Calculated properties

NiVO<sub>4</sub> in No. 12 by HSE06 -> calculated band gap 0.98 eV
Lu<sub>2</sub>MgS<sub>4</sub> in No. 227, interstitial hydrogen by r2SCAN+rVV10, against HSE06's band edges -> defect's deepest level, from the nearer band edge 0.88 eV, defect's donor level, below the conduction-band bottom 0.88 eV, defect's acceptor level, above the valence-band top 1.99 eV
coesite (SiO2) in C2/c, (111) surface by r2SCAN -> surface energy 1.94 J/m²; vs expt.: SiO2 (amorphous): mean surface energy = 0.259 J/m² (296 K, surface enthalpy, dried precipitated silica gel, heat of solution calorimetry)
strontium magnesium uranium oxide Sr2MgUO6 in P2_1/c by HSE06 with spin-orbit coupling where it matters, over all directions (remark: or more) -> electron effective mass 50.00 electron masses
Ag<sub>2</sub>CdGeTeS<sub>3</sub> in No. 8, (010) face by r2SCAN (remark: on (010), next to Ag, Cd and S) -> energy of H2's fragments side by side in r2SCAN -0.01 eV
Y<sub>3</sub>GaO in No. 63, (010) face by r2SCAN+rVV10 -> surface energy 1.22 J/m²
Rh<sub>2</sub>Be<sub>2</sub>Zn in No. 139 by r2SCAN -> shear modulus 88 GPa, Young's modulus 230 GPa
AgMg<sub>2</sub>AlS<sub>4</sub> in No. 31 by r2SCAN -> density-of-states mass of the electrons 0.27 mₑ, density-of-states mass of the holes 5.48 mₑ, electrons' least distance to the next band, among the states near their edge 1.07 eV, electron mass in the lightest direction 0.26 mₑ, electron mass in the heaviest direction 0.29 mₑ, distance from the electrons' edge to the other spin's 0.00 eV
wolframite-type scandium niobate by r2SCAN+rVV10, averaged at 300 K -> mean hole mass 3.01 mₑ
Zr<sub>5</sub>TiN<sub>6</sub> in No. 12, (10-1) face by r2SCAN -> surface energy 1.54 J/m²
HgGa2SnAs4 in I-42m by HSE06+D3 -> magnetic moment 0.00 μB per atom
Zn<sub>3</sub>Mo<sub>2</sub>O<sub>9</sub> in No. 11 by HSE06 -> calculated band gap 4.80 eV
Pt<sub>4</sub>Te<sub>3</sub>I<sub>4</sub> in No. 2 by r2SCAN+rVV10 -> density 8.21 g/cm³, energy above competing phases 60 meV/atom, cohesive energy 3.69 eV/atom
cesium metaphosphate (CsPO<sub>3</sub>) in No. 14 by HSE06 -> calculated band gap 7.30 eV
In16Ge15RuTe48 in P31m by r2SCAN+rVV10 -> bulk modulus 27 GPa
CaMnGe<sub>2</sub>O<sub>6</sub> in No. 15 by r2SCAN -> shear modulus 47 GPa, Young's modulus 123 GPa